First-principles data

Within HSE, Cs3RbPb2SnSi in Cc is found to have a calculated bandgap energy of 1.18 eV.